Q: What does transition-state theory on rev-vdW-DF2//r2SCAN+rVV10 (no better than guessing on published processes) give for the initial uptake of tris(cyclopentadienyl)lanthanum with no inhibitor on bare TiN(100) versus amorphous HfO2 with 6.7 OH per nm² (precursor at 10 Pa) (remark: this method missed its lab check on sticking probabilities; first steps on ideal surfaces, not a film's selectivity; one patch of a glass that a learned potential made; the limits are for a further step that takes 1 s or no time; this approach missed its lab check on selectivity; uptake on TiN(100) may be too high)?
A: The lower bound on log₁₀(r_TiN(100)/r_HfO<sub>2</sub>) at 150 °C is -6.3, the lower bound on log₁₀(r_TiN(100)/r_HfO<sub>2</sub>) at 250 °C is -6.0, the lower bound on log₁₀(r_TiN(100)/r_HfO<sub>2</sub>) at 350 °C is -5.8, the upper bound on log10(r_TiN(100)/r_HfO<sub>2</sub>) at 150 °C is 0.0, the upper bound on log10(r_TiN(100)/r_HfO<sub>2</sub>) at 250 °C is -0.1 and the upper bound on log10(r_TiN(100)/r_HfO<sub>2</sub>) at 350 °C is -0.5.